compound & space group & functional & result \\
\hline
Y2Ir5InSi2 & P4/mbm & DFT-r2SCAN & unscreened intraband plasma energy 3.96 eV; lowest of the three principal unscreened plasma energies 1.86 eV; energy of the lowest-lying plasmon 18.54 eV; solar absorptivity of the opaque material 43 %; daylight transmission at 10 nm thickness 29 %; hyperbolic bandwidth 0.00 eV \\
Ti4AlAsN2 & P-6m2 & DFT-r2SCAN & unscreened intraband plasma energy 2.90 eV; lowest of the three principal unscreened plasma energies 2.62 eV; energy of the lowest-lying plasmon 16.33 eV; solar absorptivity of the opaque material 44 %; daylight transmission at 10 nm thickness 20 %; hyperbolic bandwidth 0.00 eV \\
HoCo3Cu2 & P6/mmm & DFT-r2SCAN & unscreened intraband plasma energy 3.42 eV; lowest of the three principal unscreened plasma energies 3.34 eV; energy of the lowest-lying plasmon 10.85 eV; localised surface plasmon Q factor (−ε1/ε2) for 633 nm light 0.06; solar absorptivity of the opaque material 40 %; daylight transmission at 10 nm thickness 21 % \\
La4BiTe3 & I4/mmm & r2SCAN+rVV10 & unscreened intraband plasma energy 4.21 eV; lowest of the three principal unscreened plasma energies 3.87 eV; energy of the lowest-lying plasmon 10.53 eV; solar absorptivity of the opaque material 59 %; daylight transmission at 10 nm thickness 61 %; hyperbolic bandwidth 0.00 eV \\